Simulation summary

With PET-MAD-S 1.6 (machine-learned potential), we obtain for ScInAlN3 (space group P3m1, trigonal) (-0.75% uniaxial strain along [1-100]) a volume of 10.6 Å³ per atom. With DFT (r2SCAN), we obtain for TaRh2Zn (space group I4/mmm, tetragonal) (remark: without LO-TO splitting) a highest zone-center phonon of 217 cm⁻¹.